First-principles data

Within SevenNet-l3i5 (machine-learned potential), a 2D sheet of WSeTe is found to have a mean in-plane Young's modulus of the sheet of 58.48 N/m.
cassiterite (SnO2) ((001)-plane biaxial strain: +3%, cell clamped out of plane) was studied in GW (G₀W₀@PBE), where its computed band gap equals 1.8 eV. When SnO2 (P42/mnm) is measured, the band gap is 3.5 eV (n-type electrode).
Within Stillinger-Weber (force field), Cd3ZnSSe3 (Pm) (+0.8% biaxial strain in the (001) plane) is found to have a volume of 26 Å³/atom.
trigonal Pt2NiCu3 (P-3m1) was studied in EAM (force field), where its lowest optical phonon at the zone centre (negative if imaginary) equals 39.68 cm⁻¹.